DFT results

Task: estimate the HSE06 result for the FeIr2Rh (110) surface [Pmm2, orthorhombic] (4.3 Å thick film) (remark: not the ground state).
Answer: density of states within about 0.2 eV of the Fermi level 0.563 states/eV per atom, spin polarisation near the Fermi level -6.44 % and largest spin moment on one atom 3.614 μB

Task: estimate the vdW-DF2 result for tetragonal rutile vanadium dioxide.
Answer: density of states within about 0.2 eV of the Fermi level 0.497 states/eV per atom, spin polarisation near the Fermi level 99.30 % and largest spin moment on one atom 1.043 μB

Q: What does HSE06 give for a film with its surfaces parallel to the (100) planes of MgY4In3 (slab thickness ca. 10 Å, Miller indices {110} in the underlying cubic lattice, Hg substitution at the outermost In positions)?
A: The density of states within about 0.2 eV of the Fermi level is 0.636 states/eV per atom.

Q: What does r2SCAN give for a film with its surfaces parallel to the (001) planes of ZrPdIn2 (~10 Å thick, indexed on the ordered crystal's axes, outermost In replaced by Ga)?
A: The density of states within about 0.2 eV of the Fermi level is 0.596 states/eV per atom.

Q: What does PBEsol give for the NiSn2 (010) surface [Pnma, orthorhombic] (6.0 Å thick film) (remark: doubtful)?
A: The density of states within about 0.2 eV of the Fermi level is 0.709 states/eV per atom.

Task: estimate the PBEsol result for the TiAu2Al (110) surface [P4/mmm, tetragonal] (8.6 Å thick film) (remark: doubtful).
Answer: density of states within about 0.2 eV of the Fermi level 0.653 states/eV per atom and spin polarisation near the Fermi level 21.59 %

Q: What does r2SCAN give for RhCoZnSn [F-43m, cubic]?
A: The density of states within about 0.2 eV of the Fermi level is 0.422 states/eV per atom, the mean Fermi velocity is 6.531 10⁵ m/s, the spin polarisation near the Fermi level is 5.60 % and the largest spin moment on one atom is 1.215 μB.

Q: What does LDA give for the LaAg3Al (100) surface [I4mm, tetragonal] (6.4 Å thick film) (remark: doubtful)?
A: The density of states within about 0.2 eV of the Fermi level is 0.724 states/eV per atom.

Task: estimate the BEEF-vdW result for the (11-20) surface of HfTi3Bi2P2 [P3m1] (5.5 Å film) (remark: doubtful).
Answer: density of states within about 0.2 eV of the Fermi level 0.426 states/eV per atom

Task: estimate the MVS result for the (010) surface of Au3Sb2 [Pbam] (12.6 Å film) (remark: doubtful).
Answer: density of states within about 0.2 eV of the Fermi level 0.341 states/eV per atom

Task: estimate the rev-vdW-DF2 result for the Nb4Sn3 (101) surface [I4/mmm, tetragonal] (10.6 Å thick film).
Answer: density of states within about 0.2 eV of the Fermi level 0.757 states/eV per atom

Task: estimate the PBEsol result for the Y6AsSb5 (010) surface [C2/m, monoclinic] (6.4 Å thick film).
Answer: density of states within about 0.2 eV of the Fermi level 0.555 states/eV per atom

Task: estimate the r2SCAN+D3(BJ) result for Li2ZnSi [P6_3/mmc, hexagonal].
Answer: density of states within about 0.2 eV of the Fermi level 0.082 states/eV per atom

Task: estimate the HSE06 result for the (110) surface of La3InGe [Fmmm] (8.7 Å film).
Answer: density of states within about 0.2 eV of the Fermi level 0.761 states/eV per atom

Q: What does PBEsol+SOC give for the MnAl4 (110) surface [I4/m, tetragonal] (4.4 Å thick film)?
A: The density of states within about 0.2 eV of the Fermi level is 0.507 states/eV per atom, the largest spin moment on one atom is 2.230 μB and the largest orbital moment on one atom, in size is 0.020 μB.

Q: What does HISS give for MgLaCu2Ga2 [P-3m1, trigonal]?
A: The density of states within about 0.2 eV of the Fermi level is 0.449 states/eV per atom.